{"formula": "C6H8N2O2S", "sg": "P-1, no. 2", "xc": "r2SCAN+rVV10", "mean Bader charge (C) [e]": 0.64, "mean Bader charge (H) [e]": 0.13, "mean Bader charge (O) [e]": -1.22, "mean Bader charge (N) [e]": -1.30, "mean Bader charge (S) [e]": 0.14}
{"formula": "ThIr2", "sg": "Fd-3m", "xc": "r²SCAN", "mean Bader charge (Th) [e]": 1.71, "mean Bader charge (Ir) [e]": -0.85}
{"formula": "CoRh5Al6", "sg": "Immm", "xc": "r²SCAN", "mean Bader charge (Co) [e]": -1.28, "mean Bader charge (Rh) [e]": -2.22, "mean Bader charge (Al) [e]": 2.07}
{"formula": "TbCl2F", "sg": "C2/c, no. 15", "xc": "r²SCAN", "mean Bader charge (Tb) [e]": 2.26, "mean Bader charge (Cl) [e]": -0.73, "mean Bader charge (F) [e]": -0.79}
{"formula": "Ca2AuGeSi2", "sg": "Fmmm, no. 69", "xc": "r²SCAN", "mean Bader charge (Ca) [e]": 1.43, "mean Bader charge (Au) [e]": -1.41, "mean Bader charge (Ge) [e]": -0.85, "mean Bader charge (Si) [e]": -0.30}
{"formula": "BaSn3Sb4", "sg": "Pnma, no. 62", "xc": "r2SCAN+rVV10", "mean Bader charge (Ba) [e]": 1.26, "mean Bader charge (Sn) [e]": 0.29, "mean Bader charge (Sb) [e]": -0.53}
{"formula": "RbMn2PuI8", "sg": "P-3, no. 147", "xc": "r2SCAN+U", "mean Bader charge (Rb) [e]": 0.90, "mean Bader charge (Mn) [e]": 1.17, "mean Bader charge (Pu) [e]": 1.80, "mean Bader charge (I) [e]": -0.63}
{"formula": "La3Ni7Ge4", "sg": "C2/m, no. 12", "xc": "r²SCAN", "mean Bader charge (La) [e]": 1.44, "mean Bader charge (Ni) [e]": -0.38, "mean Bader charge (Ge) [e]": -0.42}
{"formula": "K3ZnIn3Br8", "sg": "R-3m, no. 166", "xc": "r2SCAN+rVV10", "mean Bader charge (K) [e]": 0.84, "mean Bader charge (Zn) [e]": 1.11, "mean Bader charge (In) [e]": 0.72, "mean Bader charge (Br) [e]": -0.72}
{"formula": "GdEr4Al15", "sg": "R-3m, no. 166", "xc": "r²SCAN", "mean Bader charge (Gd) [e]": 1.06, "mean Bader charge (Er) [e]": 1.18, "mean Bader charge (Al) [e]": -0.38}
{"formula": "Sc3PtN", "sg": "Pm-3m, no. 221", "xc": "r²SCAN", "mean Bader charge (Sc) [e]": 1.62, "mean Bader charge (Pt) [e]": -2.88, "mean Bader charge (N) [e]": -1.98}
{"formula": "IrSbSe", "sg": "P21/c, no. 14", "xc": "r²SCAN", "mean Bader charge (Ir) [e]": -0.37, "mean Bader charge (Sb) [e]": 0.73, "mean Bader charge (Se) [e]": -0.36}
{"formula": "YTiZn4", "sg": "F-43m", "xc": "r²SCAN", "mean Bader charge (Y) [e]": 1.46, "mean Bader charge (Ti) [e]": 0.88, "mean Bader charge (Zn) [e]": -0.59}
{"formula": "Ca2MgSn8", "sg": "P4/mmm, no. 123", "xc": "r²SCAN", "mean Bader charge (Ca) [e]": 1.32, "mean Bader charge (Mg) [e]": 1.52, "mean Bader charge (Sn) [e]": -0.52}
{"formula": "Sr2PdAu3Ge4", "sg": "P-4m2", "xc": "r²SCAN", "mean Bader charge (Sr) [e]": 1.44, "mean Bader charge (Pd) [e]": -0.53, "mean Bader charge (Au) [e]": -0.91, "mean Bader charge (Ge) [e]": 0.09}
{"formula": "C24H16CuF6O4", "sg": "P-1", "xc": "r2SCAN+rVV10", "mean Bader charge (Cu) [e]": 1.24, "mean Bader charge (H) [e]": 0.05, "mean Bader charge (C) [e]": 0.28, "mean Bader charge (O) [e]": -1.17, "mean Bader charge (F) [e]": -0.68}